DFT results

At the r2SCAN level, Pa(SeO3)2F (C2/c) shows an average Bader charge of Pa of 3.17 e, an average Bader charge of Se of 2.19 e, an average Bader charge of O of -1.14 e and an average Bader charge of F of -0.70 e.
According to r2SCAN, CoAg2Ba2O2Se2 (#139) has a m_n* parallel to the (001) plane of 0.71 m₀ and a m_e* along c of 0.52 m₀.
According to r2SCAN, In3Pt (#63) has a width of the photon-energy range with hyperbolic dispersion of 0.00 eV and a mean interband ε″ (800–2500 nm) of 51.
According to r2SCAN, AlZn2Sc (#63) has a reflectance at 450 nm of 58 %, a reflectance at 550 nm of 59 %, a reflectance at 633 nm of 60 % and a reflectance at 650 nm of 61 %.
At the r2SCAN level, Ni2TiHf (#11) shows a formation energy of -0.45 eV per atom.
According to r2SCAN, Cr5Si3B (#193) has a per-atom electron population of the occupied Cr(3d) states of 5.3, an occupied Cr 3d band centre relative to E_F of -2.57 eV, a per-atom electron population of the occupied Si(3p) states of 2.8, an occupied Si 3p band centre relative to E_F of -4.54 eV, a per-atom electron population of the occupied B(2p) states of 2.4 and an occupied B 2p band centre relative to E_F of -4.62 eV.
According to r2SCAN, Pd2Rh4Sc2B (#139) has a N_3d(E_F) of Sc in states/(eV·Sc atom) of 0.22, a N_4d(E_F) of Rh in states/(eV·Rh atom) of 1.03, a N_4d(E_F) of Pd in states/(eV·Pd atom) of 0.55 and a N_2p(E_F) of B in states/(eV·B atom) of 0.15.
At the r2SCAN level, YbCu4Al8 (I4/mmm) shows a CIELAB lightness L* of 84, a redness (a*) of 1, a b* coordinate in CIELAB colour space of -3 and a CIELAB chroma C* of 4.
At the r2SCAN level, Ga8Ni3Zr3 (#12) shows a DOS at the Fermi level of 0.59 per eV per atom.
According to r2SCAN, UPdBaO6 (#163) has an average volume of barium atoms by Bader partitioning of 26.3 Å³, an average volume of palladium atoms by Bader partitioning of 11.2 Å³, an average volume of uranium atoms by Bader partitioning of 14.5 Å³ and an average volume of oxygen atoms by Bader partitioning of 15.8 Å³.
At the r²SCAN+rVV10 level, C15H13NO3 (#2) shows a per-atom electron population of the occupied N(2p) states of 3.0 and an occupied N 2p band center relative to the valence band maximum of -5.87 eV.
According to r²SCAN+rVV10, PaLiKSe3 (#11) has a formation energy relative to the convex hull of 17 meV per atom, a cohesion energy of 4.50 eV per atom, a crystallographic density D_x of 4.96 g/cm^3 and a spin-orbit-corrected formation energy per atom of -1.581 eV per atom.
According to r2SCAN, Mn6GeSi (#38) has a formation energy of -0.16 eV per atom.
At the r²SCAN+U+rVV10 level, CoOF3 (#12) shows a formation energy of -1.55 eV per atom.
At the r2SCAN level, MgCuYSe3 (#63) shows an average Bader charge of Y of 1.92 e, an average Bader charge of Cu of 0.25 e, an average Bader charge of Mg of 1.70 e and an average Bader charge of Se of -1.29 e.
At the r2SCAN level, MnSrN3 (#63) shows a real part of the relative permittivity at 633 nm of 2.7 and an imaginary part of the dielectric function at 633 nm of 15.
According to r2SCAN, Mg3Na2H8 (#12) has a m_e* of 0.56 m₀.
At the r2SCAN level, ZrHfCSe (#164) shows a Drude plasma energy ħΩ_p of 3.02 eV, an RMS Fermi velocity of 5.74 ×10⁵ m/s, a ρ_0 × λ of 33.7 ×10⁻¹⁶ Ω m², a smallest principal plasma frequency of 2.39 eV, an ω_p,max of 3.29 eV and a ρ × λ (best axis) of 28.2 ×10⁻¹⁶ Ω m².
According to HSE06, ScY3K4O8 (#166) has a computed band gap E_g of 5.48 eV.
According to r2SCAN, Ga6Fe6Er (#71) has a per-atom electron population of the occupied Er(5d) states of 2.5, an occupied Er 5d band centre relative to E_F of -2.85 eV, a per-atom electron population of the occupied Fe(3d) states of 6.8, an occupied Fe 3d band centre relative to E_F of -2.48 eV, a per-atom electron population of the occupied Ga(4s) states of 1.2 and an occupied Ga 4s band centre relative to E_F of -6.67 eV.
According to r2SCAN, Ga5Mg (#12) has a smallest gallium–gallium separation d_min of 2.65 angstrom and a minimum Mg–Ga interatomic distance of 2.85 angstrom.
At the r2SCAN level, Ga6HfMg (#123) shows an imaginary part of the dielectric constant due to interband transitions at 3 eV of 17 and an imaginary part of the dielectric constant due to interband transitions at 5 eV of 7.2.
According to r²SCAN+rVV10, UHg3Br6 (#58) has a highest spin moment in any atom-centred sphere of 1.21 μB and a min E(other magnetic orders) − min E(altermagnetic orders) of -1.8 meV per magnetic atom.
According to r²SCAN+U, NbFeO4 (#30) has a band gap pressure coefficient of 3.9 meV/GPa, a computed band gap volume deformation potential of -0.74 eV, a computed rate of change of the minimum vertical gap with the natural logarithm of volume of -1.11 eV, a logarithmic volume derivative of the magnetic moment of 0.07 and a hydrostatic bulk modulus of 190 GPa.
At the r2SCAN level, Ni4Mn4GeSi3 (#6) shows an elastic stiffness constant C46 of 1.3 GPa.
According to r2SCAN, ZnAuCuNi (#216) has a bare Drude plasma energy of 7.28 eV, a localized surface plasmon resonance quality factor −ε_1/ε_2 at 633 nm of 0.22, a percentage of solar radiation absorbed by an opaque slab of 31 %, a light transmittance τ_v of a 10 nm layer of 25 % and a mean interband ε″ (800–2500 nm) of 11.
According to r²SCAN+rVV10, the 121Sb Mössbauer spectrum of Sb2S (P-3m1) has an average isomer shift relative to InSb of -4.41 mm/s.
According to r2SCAN, Zn2YGdAs2O2 (#99) has a per-atom electron population of the occupied Gd(5d) states of 1.4, an occupied Gd 5d band center relative to the valence band maximum of -4.48 eV, a per-atom electron population of the occupied Gd(4f) states of 7.1, an occupied Gd 4f band center relative to the valence band maximum of -4.91 eV, a per-atom electron population of the occupied Y(4d) states of 1.3 and an occupied Y 4d band center relative to the valence band maximum of -4.51 eV.
At the r2SCAN level, MnCe6Si2S14 (#143) shows a magnetization M of 0.48 μB/atom.
At the r2SCAN level, Rh2USi2 (#139) shows an imaginary part of the dielectric constant due to interband transitions at 0.5 eV of 20, an imaginary part of the dielectric constant due to interband transitions at 0.75 eV of 29, an imaginary part of the dielectric constant due to interband transitions at 1 eV of 54, an imaginary part of the dielectric constant due to interband transitions at 1.25 eV of 39, an imaginary part of the dielectric constant due to interband transitions at 1.5 eV of 34 and an imaginary part of the dielectric constant due to interband transitions at 2 eV of 21.
At the r²SCAN+U level, Mg3MnO8B2 (#12) shows an average Bader charge of Mg of 1.77 e, an average Bader charge of Mn of 2.00 e, an average Bader charge of B of 2.42 e and an average Bader charge of O of -1.52 e.
At the r2SCAN level, Sr3Li2 (#136) shows a Drude plasma energy ħΩ_p of 2.39 eV, an RMS Fermi velocity of 3.57 ×10⁵ m/s, a ρ_0 × λ of 33.6 ×10⁻¹⁶ Ω m², a smallest principal plasma frequency of 2.36 eV, an ω_p,max of 2.45 eV and a ρ × λ (best axis) of 31.3 ×10⁻¹⁶ Ω m².